Calculated properties

Within r2SCAN meta-GGA, P substituting for Si at the Σ9 (221)[1-10] symmetric tilt grain boundary in fluorite CoSi2 (Si-site substitution, d = 2.8 Å from the GB plane, GB area per solute 1.27 nm²) (remark: not checked against measurements) is found to have a solute segregation energy, referenced to a substitutional site in bulk CoSi2 (negative values favour segregation) of -0.14 eV.